Compound; Symmetry; System; Method; Result
Fe2Co3Ni2; C2/m, #12; (001) slab, Co-terminated, with Ni beneath; r²SCAN; outward displacement of the outermost Co atoms relative to the slab centre -0.15 Å
Zr5GeSb3; P63/mcm; (10-11) surface, ending in half a plane of Zr2Ge over Sb; r²SCAN; "outward displacement of the outermost Zr atoms relative to the slab centre -0.34 Å; outward displacement of the outermost Ge atoms relative to the slab centre 0.37 Å"
SrMg2P2; P-3m1, #164; (10-12) slab, P-terminated, with Mg beneath; r²SCAN; outward displacement of the outermost P atoms relative to the slab centre -0.11 Å
Sr2Pt2In; C2/c, #15; (11-1) slab, In-terminated, with Sr beneath; r²SCAN; outward displacement of the outermost In atoms relative to the slab centre -0.10 Å
Pt3Si; C2/m; (001) surface, ending in half a plane of Pt over Pt; r²SCAN; outward displacement of the outermost Pt atoms relative to the slab centre -0.41 Å
MgSn3Te4; P4/mmm, #123; (110) slab, MgSn3Te4-terminated, with MgSn3Te4 beneath; r2SCAN+rVV10; "outward displacement of the outermost Mg atoms relative to the slab centre -0.47 Å; outward displacement of the outermost Sn atoms relative to the slab centre -0.14 Å"
Ba2InSn; P2_1/m, #11; (100) slab, In-terminated, with Ba beneath; r²SCAN; outward displacement of the outermost In atoms relative to the slab centre -0.30 Å
Cr3Si-type Mo3Pt; -; (100) slab, terminated by a half-occupied layer of Mo, with Mo2Pt beneath; r²SCAN; outward displacement of the outermost Mo atoms relative to the slab centre -0.20 Å
NbCrP; Pnma, #62; (100) slab, P-terminated, with Cr beneath; r²SCAN; outward displacement of the outermost P atoms relative to the slab centre -0.02 Å
calcite-type InBO3; -; (01-12) slab, terminated by a half-occupied layer of BO, with O beneath; r²SCAN; "outward displacement of the outermost O atoms relative to the slab centre -0.22 Å; outward displacement of the outermost B atoms relative to the slab centre -0.62 Å"
ZnGa2O4; Imma, #74; (001) slab, terminated by a half-occupied layer of Ga2O4, with Ga beneath; r²SCAN; "outward displacement of the outermost O atoms relative to the slab centre 0.20 Å; outward displacement of the outermost Ga atoms relative to the slab centre -0.46 Å"
Na6CoS4; P6_3mc, #186; (11-20) slab, terminated by Na (out of NaS), with S (out of NaS), Na, Na2CoS2, Na, NaS, NaS and Na beneath; r²SCAN; outward displacement of the outermost Na atoms relative to the slab centre -0.10 Å
Co2SiO4; Pnma, #62; (100) slab, Co-terminated, with 2 O beneath; r2SCAN+U; outward displacement of the outermost Co atoms relative to the slab centre -0.41 Å
CdI2-type MgI2; -; (10-10) slab, I-terminated, with Mg beneath; r2SCAN+rVV10; outward displacement of the outermost I atoms relative to the slab centre 0.22 Å
MnP-type RuP; -; (001) slab, P-terminated, with Ru beneath; r²SCAN; outward displacement of the outermost P atoms relative to the slab centre -0.06 Å
Be2(BO3)F; R-3c; (10-14) surface, ending in O over Be; r²SCAN; outward displacement of the outermost O atoms relative to the slab centre -0.41 Å